Simulation summary

1. Lu2Co3Ru [P63/mmc], double counting: fixed, kelvin: 600: PBEsol+DMFT at 600 K with a fixed double counting, paramagnetic Eg (DMFT, paramagnetic) 0.0 eV, DMFT mass enhancement 1/Z 1.60, Sommerfeld parameter γ per f.u. in dynamical mean-field theory (DMFT) 26.5 mJ/(mol K²), largest long-lived local moment along one axis in paramagnetic DMFT 0.40 Bohr magnetons, maximum root-mean-square z component of the instantaneous local moment in DMFT 1.53 Bohr magnetons
2. tetragonal NaSrP [P4/nmm, #129]: BEEF-vdW D_calc 3.00 g/cm³, energy relative to the most stable decomposition products 23 meV/atom
3. CaMnFe4O8 [R3m]: r2SCAN+U stabilization energy of the most stable spin configuration found, collinear or not, relative to the trial's own configuration 0.0 meV per magnetic atom, stabilisation energy of non-collinear magnetic order at fixed crystal structure 0.0 meV per magnetic atom, noncollinear stabilization energy relative to the most stable collinear configuration 0.0 meV per magnetic atom, stabilisation energy of non-coplanar magnetic order with respect to the lowest-energy planar or collinear order 0.0 meV per magnetic atom, EFM − E_min (minimum over collinear and non-collinear orders) 132 meV per magnetic atom, magnetisation μ₀M with spins free to rotate 0.00 T
4. monoclinic HfAgSn2 [C2, #5]: r²SCAN volume 21 Å³ per atom
5. tetragonal ZrV2O4 [P4122, #91]: r2SCAN+U shear modulus G 68 GPa, tensile modulus 176 GPa
6. tetragonal Tb2FeNiC2 [P42/mcm, #132]: r²SCAN (remark: 4f moments left out) magnetization M 0.0 μB/atom
7. HfTi5Cr6Ge6 [P-62m], (0001) surface: r²SCAN surface formation energy 2.0 J/m²
8. NaNbN2 [R-3m], (10-17) surface: r²SCAN surface formation energy 0.9 J/m²
9. Zn2Nb2Te5 [P63/mmc]: r2SCAN+rVV10 D_calc 6.43 g/cm³, energy relative to the most stable decomposition products 234 meV/atom, cohesion energy 3.58 eV atom⁻¹, DOS at EF 0.36 per eV per atom
10. trigonal Mg2SiO4 [P-3m1, #164]: an optimally tuned hybrid (PBE-based) calculated lowest direct band gap minus fundamental band gap from the optimally tuned hybrid 0.00 eV, tuned SR EXX fraction 36.1 %, spatial spread of the Wannier orbital on which the hybrid functional is tuned 0.84 Å²
11. triclinic HoCr2O5 [P-1, #2]: PBEsol+DMFT at 600 K (remark: 4f levels left out) magnetic-ion share of the DOS at whichever edge of that gap has the smaller share 60 %
12. pyrochlore Lu2Ge2O7 [Fd-3m]: r²SCAN enthalpy of formation -2.8 eV atom⁻¹
13. monoclinic SrCaMnGeO6 [Pc, #7]: r²SCAN enthalpy of formation -2.5 eV atom⁻¹
14. hexagonal Fe3GaRh2O9 [P63/mcm, #193]: r2SCAN+U magnetisation μ₀M with spins free to rotate 0.00 T, m_net per magnetic atom (spins free to rotate) 0.00 Bohr magnetons
15. orthorhombic AuTaO4 [Imma, #74]: r²SCAN magnetization M 0.0 μB/atom
16. hexagonal Zr3N [P6322, #182], (11-21) face: r²SCAN surface formation energy 1.9 J/m²
17. monoclinic Cu5ScO4 [Pc, #7]: r²SCAN enthalpy of formation -1.3 eV atom⁻¹
18. monoclinic Sc6Ge [C2/m, #12]: r²SCAN volume 23 Å³ per atom
19. CaLaO2 [P4/nmm]: r²SCAN enthalpy of formation -3.1 eV atom⁻¹
20. orthorhombic CsSrI3 [Pnma, #62]: HSE calculated VBM–CBM gap 5.1 eV
21. trigonal FeSnAs [P-3m1, #164]: r2SCAN+rVV10 volume 20 Å³ per atom
22. orthorhombic FePO4 [Cmcm, #63]: r2SCAN+U magnetization M 0.0 μB/atom
23. trigonal Cs2Au2Bi [P-3m1, #164]: r2SCANh magnetization M 0.0 μB/atom
24. orthorhombic CdIn2SnSb4 [Pmn21, #31]: r2SCAN+rVV10 enthalpy of formation -0.1 eV atom⁻¹